First-principles data

Within r2SCAN with a full core hole, an O atom (of a hydroxyl; neighbours Zn at 1.91 Å (which has 4 O), Ga at 2.13 Å (5 O), In at 2.31 Å (6 O); H at 0.979 Å; 0.98 Å from the defect) at interstitial H (charge +1; as a hydroxyl; nearest metals Zn at 2.2 Å, In at 2.5 Å, In at 2.6 Å, Ga at 2.6 Å and In at 2.7 Å) in amorphous InGaZnO4 (remark: such values missed their lab check; a learned potential made the glass) is found to have an O K-edge XAS onset shift vs. the same atom in the defect-free structure of 2.07 eV and a ΔE$_{centroid}$ (O K-edge XAS, relative to the same atom without the defect) of 0.72 eV.